Compound  Symmetry  System  Functional  Remark  Result
Zn2PBr  P3m1, no. 156  -  r²SCAN  -  unit-cell parameter a 3.983 Å; c-axis lattice parameter 6.993 Å; density 4.177 g/cm³; average nearest-neighbor distance 2.360 Å; average distance d_avg from Br to the 3 nearest atoms 2.643 Å
ZrS2  P2_1/c, no. 14  (001) surface plane, 6.2 Å thick  PBEsol  -  E_vac − E_CBM 5.21 eV
CuZnSe2  R3m, no. 160  (11-20) surface plane, 7.8 Å thick  PBEsol  -  specific surface energy 0.48 J m-2
CaCdBr4  C2/m, no. 12  nanosheet, 2-layer slab  HSEsol  -  E_vac − E_CBM 3.86 eV
orthorhombic OsB2  Pmmn  Pt substituting for Os, 1 in 8  r²SCAN  doubtful: it includes the strain energy of another functional's geometry  substitution energy E_sub 1.78 eV
Ni2GeSi  Pmc2_1, no. 26  (010) surface plane, 11.5 Å thick  r²SCAN  -  specific surface energy 2.17 J m-2
AgCuAl2  P-6m2, no. 187  (11-20) surface plane, 5.7 Å thick  r²SCAN+SOC  -  calculated energy band gap 0.00 eV
Ge3Si13  Pm, no. 6  Ga dopant on a Si site (site 7 of 13), 7.69% Ga doping  PBE  -  unit-cell parameter a 6.811 Å; length of lattice vector b 3.908 Å; c-axis lattice parameter 13.04 Å; relative change in volume per atom 1.383 %
β1-NiZn  -  (110) surface plane, 5.8 Å thick  PBE  -  work function 4.51 eV
NiCuAl2  Cm, no. 8  (010) surface plane, 7.3 Å thick  PBE  -  specific surface energy 1.66 J m-2
rock salt AgCl  -  (110) surface plane, 9.6 Å thick  PET-MAD-S 1.6+D3(BJ) (machine-learned potential)  -  specific surface energy 0.56 J m-2
ZrVC2  R-3m, no. 166  (10-10) surface plane, 5.4 Å thick  r²SCAN  -  work function 3.80 eV